Calculated properties

| formula | space group | system | theory | remark | surface energy [J/m2] |
|---|---|---|---|---|---|
| Hf2TaMoSi2(010) | Pmc2_1, #26 | 16.5 Å thin film | DFT-PBEsol | - | 2.81 |
| Sr2CoCuP2(11-20) | P-6m2, #187 | 7.8 Å thin film | DFT-HSE06 | doubtful: it includes the strain energy of another functional's geometry | 0.51 |